{"compound": "one Xe atom on free-standing monolayer h-BN with a four-atom hole (one N and its three neighbours) whose 6 rim atoms are replaced by O", "system": "at its physisorption site", "method": "HSE06-D3(BJ) on r2SCAN+rVV10 geometries", "theoretical band gap at Γ for a periodic sheet of 68 atoms [eV]": 5.83}